We ran PBEsol on hcp Hf (22-45)[1-100] symmetric tilt grain boundary (remark: not checked against measurements; may depend on the cell's size; the boundary is a wide layer) and found that its work of separation per unit area is 3.47 J m-2.
When one CO molecule in a-SiCN:H (39 at.% H, Si36N22C28H54) (solute at rest in its lowest-energy site in one amorphous cell, centred 2.22 Å from the nearest atom of the solute-free host, minimum solute–host separation r(O–H) = 2.52 Å) is calculated with r2SCAN+rVV10 (remark: the glass is a bond-switching model; for the intact gas, which may also react with the glass), the maximum guest harmonic frequency in the frozen-host approximation is 2150 cm-1, the 2nd highest harmonic frequency from the guest-only partial Hessian is 160 cm-1, the 3rd highest harmonic frequency from the guest-only partial Hessian is 130 cm-1, the 4th highest harmonic frequency of the guest (host atoms fixed) is 130 cm-1, the 5th highest harmonic frequency of the guest (host atoms fixed) is 90 cm-1 and the 6th highest harmonic frequency of the guest (host atoms fixed) is 60 cm-1.
When Li_Hf in monoclinic hafnium(IV) oxide [P2_1/c, monoclinic] (charge -2, spin 1/2, about C1 symmetry, nucleus: O with 1 Li at 1.93 Å and 2 Hf at 1.95 to 2.02 Å, 2.81 Å from the atom with the most spin) is calculated with DD-PBE0 on HSE06 geometries (remark: this charge is never the stable one), the ¹⁷O isotropic hyperfine coupling constant is -5.06 MHz, the b(¹⁷O) in A∥ = a + 2b is -3.33 MHz, the electric quadrupole interaction constant eQV_zz/h of O-17 is 1.40 MHz and the N↑ − N↓ in the atom's Voronoi cell is 0.018 electrons.
When N on O's site in HfZrO4 [Pc] (an ordered alloy, in its lowest form at each charge) is calculated with r2SCAN (remark: not checked against measurements), the ε(+1/+2) − Ev is 1.02 eV, the d(ET − EV)/dp, +2/+1 level is -9 meV/GPa and the d(EC − ET)/dp, +2/+1 level is 22 meV/GPa.
We ran rev-vdW-DF2 on dissociation of adsorbed cyclo[CCH(O)CH2CH2CCHCH2CH2] into cyclo[CCH(O)CH2CH2CCHCH2CH]* and H* on Rh(211) (remark: this method missed its lab check) and found that its Ea from the adsorbed reactant is 0.23 eV.
We ran a collision-limit estimate on CCSD(T)//PBE0-D3(BJ) on the gas-phase reaction Hf(OMe)3(SMe) → Hf(OMe)3 + SMe (remark: not checked against measurements) and found that its upper-bound log10 k(p→∞) at 200 °C, with k in s⁻¹ is -20.8, its upper-bound log10 k(p→∞) at 300 °C, with k in s⁻¹ is -13.6 and its upper-bound log10 k(p→∞) at 400 °C, with k in s⁻¹ is -8.5.
When dissociative ionization of gas-phase GeH3F by electron impact to give GeH2F⁺ + H + 2e⁻ is calculated with PBE0-D3(BJ)//ωB97X-D3(BJ) (remark: not checked against measurements), the reaction threshold energy from thermochemistry at 0 K is 11.73 eV.
We ran B2GP-PLYP-D3(BJ)//ωB97X-D3(BJ) on the gas-phase dissociation Se(NHMe)2 → Se(NHMe) + NHMe (remark: not checked against measurements) and found that its energy required to break the bond at T = 0 K is 2.05 eV.
We ran LAK ΔSCF on r2SCAN geometries on an In atom (neighbours O at 2.11, 2.12, 2.13, 2.15 and 2.29 Å; nearest metal In at 3.18 Å) in amorphous multicomponent oxide with In, Ga and Zn cations in a mole ratio of 5:1:3 (melt-quench model no. 4, without defects) (remark: not checked against measurements; a learned potential made the glass) and found that its core-electron binding energy shift ΔCEBE of In 3d from the In mean in the defect-free film is 0.41 eV.
We ran RPBE on 3-atom Ti cluster on the Ru(0001) surface (lowest-lying isomer found, unreacted with the support) (remark: the same calculation in r2SCAN+rVV10 missed its lab check) and found that its island binding energy per atom with respect to well-separated adatoms (> 0 if bound) is -0.03 eV, its single-atom removal energy, referenced to an isolated adatom on the surface is 0.02 eV, its excess energy per atom relative to the bulk metal is -0.77 eV and its Eb/n relative to isolated gas-phase atoms (positive = bound) is 5.58 eV.
When an O atom (bonded to H and C, and to Zr of the surface; donating an H bond to O) of intact adsorbed iPrOH on OH-terminated m-ZrO2(-111) (4.5 bridging OH nm⁻²) (areal coverage of 0.75 per square nanometer) is calculated with r2SCAN on r2SCAN+rVV10 geometries (remark: a bond of the surface opens), the ground-state q_Bader(O) is -1.27 e, the QTAIM charge of O in the presence of the core hole, including the hole's charge is -0.76 e and the Bader electrons gained by the adsorbate upon core-hole creation (overestimates the charge transfer) is 0.22.
When the reaction Mo((CH3)3CN)2(C2H5)Cl* + H* → Mo((CH3)3CN)2Cl* + C2H6* on Mo(110) is calculated with RPBE//rev-vdW-DF2 (remark: a bond is so stretched that an adsorbate may be little more than its pieces; the barrier may be far too high, as the path may not begin at the reactant's lowest pose), the E_act vs. separately adsorbed reactants is 1.44 eV.
When a Zn atom (bonded to 5 O at 1.97 to 2.36 Å) in amorphous In-Ga-Zn oxide (In:Ga:Zn = 1:1:4) (defect-free, quenched sample 4) is calculated with HSE06 on r2SCAN geometries (remark: such values missed their lab check; a learned potential made the glass), the ⁶⁷Zn quadrupolar coupling constant C_Q is 27.2 MHz.
When a Zn atom (bonded to 4 O; 3.62 Å from the defect) at an O vacancy holding one H (charge +1; as H on metal; the missing O was bonded to 1 Ga and 3 Zn; nearest metals Ga at 1.7 Å, Zn at 2.1 Å, Zn at 2.1 Å, Zn at 2.3 Å and Ga at 3.0 Å) in amorphous multicomponent oxide with In, Ga and Zn cations in a mole ratio of 1:3:2 is calculated with r2SCAN (remark: not checked against measurements; a learned potential made the glass; without the cell's charged background, about 0.2 eV higher per unit of positive charge; with the core hole its sign may differ), the initial-state ΔBE(Zn 1s) vs. the Zn mean in the defect-free film is 0.57 eV and the Zn 1s BE shift (initial state only, same atom, defective minus pristine) is 0.03 eV.
We ran r2SCAN+rVV10//rev-vdW-DF2 on CH3CCH adsorbed on Al/Co-terminated CoAl(110) (remark: the same calculation in rev-vdW-DF2 missed its lab check on binding energies; the slab's lower magnetic state isn't used) and found that its harmonic Gibbs free energy of adsorption at 10 Pa and 200 °C is -2.00 eV, its harmonic Gibbs free energy of adsorption at 10 Pa and 300 °C is -1.73 eV and its harmonic Gibbs free energy of adsorption at 10 Pa and 400 °C is -1.47 eV.
We ran ωB97M-V/SMD//B3LYP-D4 on the aqueous cleavage of the Mo-O bond of MoO2(OH)-OMoO2OH (a cluster model of MoO3) by Cl⁻ (3 further explicit waters, etchant at 1 mol/L, a path on which the metal first binds the new group) (remark: this method missed its lab check; the change with temperature is unreliable; the metal has fewer neighbors than in many solids, so may react far more easily than its film; the metal may hold too few waters; ωB97M-V's barriers on metals are below measured ones; forms with a further bridge, which can be much lower, were left out) and found that its ΔG‡ at 80 °C (maximum rise in G from the reactants or any prior minimum) is 38.5 kJ/mol and its log10 of the pseudo-first-order Eyring rate constant per bond in s⁻¹ at 80 °C and 1 mol/L etchant is 7.2.
We ran r2SCAN+rVV10 on rev-vdW-DF2 geometries on an ordered monolayer of the thiol C18H38S (R-SH → RS* + H*, R = octadecyl, H* on a surface anion) on bare GaN(10-10) surface (remark: this kind of calculation missed its lab check) and found that its energetically most favorable coverage on a per-molecule basis (out of 2.43, 3.04 and 4.06) is 4.06 molecules/nm².
When the initial uptake of (cyclopentadienyl)tris(dimethylamido)hafnium after the inhibitor butanoic acid (100 Pa; a layer with a one-molecule gap in each cell wherever it stays) on pair of bare W(110) and, as its reference, amorphous SiO2 with 4.1 OH/nm² (precursor partial pressure 10 Pa) is calculated with transition-state theory on rev-vdW-DF2//r2SCAN+rVV10 (no better than guessing on published processes) (remark: this method missed its lab check on sticking probabilities; first steps on ideal surfaces, not a film's selectivity; one patch of a glass that a learned potential made; the slab has a lower form; this approach missed its lab check on selectivity; uptake on SiO2 is rough; uptake on W(110) is rough), the log10[uptake rate on W(110) / uptake rate on SiO2] at 150 °C is -4.2, the log10[uptake rate on W(110) / uptake rate on SiO2] at 250 °C is -5.5 and the log10[uptake rate on W(110) / uptake rate on SiO2] at 350 °C is -6.1.
When the reaction Ge2H6(g) → GeH3* + GeH3* (dissociative adsorption) at the two atoms of one dimer (bare Si and bare Si) on H-covered silicon (001) surface with 2×1 periodicity, apart from the reaction site, containing one subsurface C atom just under the reaction site (surface cell area 2.36 nm²) is calculated with transition-state theory on HSE06-D3(BJ)//r2SCAN+rVV10 (remark: r2SCAN+rVV10 missed its lab check on barriers; a lower path may exist), the log rate (base 10, s⁻¹ per free site) with the gas at 1 Torr as the initial state, at 400 °C is 1.1, the log rate (base 10, s⁻¹ per free site) with the gas at 1 Torr as the initial state, at 600 °C is 1.2, the log rate (base 10, s⁻¹ per free site) with the gas at 1 Torr as the initial state, at 800 °C is 1.3, the log rate (base 10, s⁻¹ per free site) with the gas at 1 Torr as the initial state, at 1000 °C is 1.4, the log10 of the rate constant in s⁻¹ from the adsorbed state at 400 °C is 6.8 and the log10 of the rate constant in s⁻¹ from the adsorbed state at 600 °C is 8.0.
We ran r2SCAN+rVV10 on HNMe2 adsorbed on a free monolayer of h-BN (0.74 intact molecules per nm²) (remark: not checked against measurements) and found that its binding energy to the surface (negative if bound) is -0.32 eV.
When Y3Os8B6 [Fmmm] (r2SCAN structure, axes a < b < c) is calculated with PBEsol + Boltzmann transport with a constant mean free path (remark: the same calculation in r2SCAN missed its lab check), the apparent carrier concentration from the magnitude of the mean Hall coefficient at 295 K is 2.50 ×10²² cm⁻³ and the Hall mobility per nanometre of carrier mean free path (T = 295 K) is 1.60 cm²/Vs.
We ran r2SCAN on r2SCAN+rVV10 geometries on a Si atom (in ClH2Si; bonded to 2 H and Cl, and to Si of the surface) of reacted SiH2Cl2 (split into ClH2Si (on Si) and Cl (on Si)) on bare Si(100) in the p(2×2) buckled-dimer reconstruction (areal coverage of 0.85 per square nanometer) (remark: other products may be lower) and found that its ground-state q_Bader(Si) is 1.92 e, its QTAIM charge of Si in the presence of the core hole, including the hole's charge is 0.98 e and its Bader electrons gained by the adsorbate upon core-hole creation (overestimates the charge transfer) is 0.79.
We ran B3LYP-D4/C-PCM on the second transition state in the aqueous cleavage of the Si-H bond of Si(OH)2F-H by HF (3 further explicit waters, etchant at 1 mol/L, associative path; at this point: Si-H breaks and H transfer) and found that its Si–H(leaving group) distance is 1.719 angstrom and its absolute value of the imaginary frequency is 639 cm-1.
We ran ωB97M-V/C-PCM//B3LYP-D4 on the cleavage by aqueous H3PO4 of the Si-O bond of the Si(OH)2-O unit in cyclic Si(OH)2O(SiH2O)2 (a model cluster for strained SiO2) (3 added explicit waters, c(etchant) = 1 mol/L, along the associative path) (remark: this method missed its lab check) and found that its ΔG of the product complex vs. separated reactants (25 °C) is 5.0 kJ/mol.
When a Zn atom (bonded to 4 O; 2.92 Å from the defect) at interstitial H (charge -1; as a hydroxyl; nearest metals Zn at 2.5 Å, In at 2.6 Å, In at 2.6 Å, Zn at 2.9 Å and Ga at 3.0 Å) in amorphous multicomponent oxide with In, Ga and Zn cations in a mole ratio of 2:2:1 is calculated with HSE06 on r2SCAN geometries (remark: such values missed their lab check; a learned potential made the glass; metals trap two of the electrons, and in HSE06 such forms are almost never as stable as charge +1; includes a lasting rearrangement of the glass), the ⁶⁷Zn quadrupolar coupling constant C_Q is 7.1 MHz.
We ran r2SCAN+rVV10//rev-vdW-DF2 on the dissociation of adsorbed Al(N(CH3)2)F2 into adsorbed Al(N(CH3)2)F and F on Al/Ni-terminated NiAl(110) (remark: this method puts whole depositions too far uphill) and found that its surface reaction energy ΔE, each adsorbate in its own cell is 0.89 eV.
We ran PBEsol on wurtzite GaN co-doped with Sr (12.5% of cation sites) and Zr (12.5% of cation sites) (unstressed, disorder represented by a single Ga36Sr6Zr6N48 quasirandom cell) (remark: not checked against measurements) and found that its longitudinal sound velocity v33^D is 6.56 km s⁻¹.
When La3B2N4 [Immm, orthorhombic] (crystal structure from r²SCAN, cell edges a, b, c in order of increasing length) is calculated with r2SCAN+SOC, the G/A (ballistic) across (001) is 0.127 ×10¹⁵ S/m², the G/A (ballistic) across (100) is 0.211 ×10¹⁵ S/m², the G/A (ballistic) across (010) is 0.177 ×10¹⁵ S/m², the G/A (ballistic) across (110) is 0.195 ×10¹⁵ S/m², the G/A (ballistic) across (101) is 0.203 ×10¹⁵ S/m² and the G/A (ballistic) across (011) is 0.165 ×10¹⁵ S/m².
We ran r2SCAN ΔSCF on an In atom (with a share of the trapped electrons; neighbours O at 2.11, 2.11 and 2.23 Å; nearest metal In at 2.80 Å; 2.76 Å from the defect) at interstitial H (charge -1; as a hydroxyl; nearest metals In at 2.6 Å, In at 2.7 Å, In at 2.8 Å, In at 2.8 Å and Zn at 3.1 Å) in amorphous multicomponent oxide with In, Ga and Zn cations in a mole ratio of 4:2:3 (remark: not checked against measurements; a learned potential made the glass; it may ionize in a larger cell; metals trap two of the electrons, and in HSE06 such forms are almost never as stable as charge +1; includes a lasting rearrangement of the glass; without the cell's charged background, about 0.2 eV higher per unit of positive charge) and found that its core-electron binding energy shift ΔCEBE of In 3d from the In mean in the defect-free film is -0.38 eV.
When P21/c-phase Hf0.5Zr0.5O2 with 12.5% of cation sites Al, 6.25% of cation sites Ti and 3.12% of O sites vacant to compensate charge (unstressed, disorder represented by a single Hf13Zr13Al4Ti2O62 quasirandom cell) is calculated with HSE06 on r2SCAN+rVV10 geometries (remark: not checked against measurements; a more distorted form of the stress-free polar phase is lower), the highest occupied state relative to that of the ferroelectric Pca2_1 phase (anion alignment) is -0.04 eV and the ΔEC relative to the polar Pca21 phase (aligned at the anions) is 0.12 eV.
We ran LAK on r2SCAN geometries on an O atom (neighbours Zn at 1.92 Å (which has 4 O), Ga at 2.02 Å (5 O), In at 2.26 Å (5 O), In at 2.37 Å (5 O); 2.54 Å from the defect) at an O vacancy (charge +1; the missing O was bonded to 2 In and 2 Zn; nearest metals In at 1.8 Å, Zn at 1.8 Å, Zn at 2.4 Å, In at 2.4 Å and Zn at 3.7 Å) in amorphous In-Ga-Zn oxide (In:Ga:Zn = 2:1:3) (remark: a learned potential made the glass; it may ionize in a larger cell; this form is never the stable one in HSE06) and found that its s-like net spin within the atom's PAW radius is 0.005 electrons and its atomic p spin population (PAW sphere) is 0.062 electrons.
We ran PBEsol on the 8-formula-unit anatase TiO2 cell containing 2 In_Ti and 2 F_O (lowest-energy configuration in the search, zero-stress geometry, symmetry P-421m, a ≤ b along the parent anatase axes) (remark: the same calculation in PBEsol on the r2SCAN+rVV10 structure missed its lab check) and found that its ε∞,aa is 5.56, its optical dielectric constant along the b axis is 5.56 and its ε∞ (E ∥ c) is 5.52.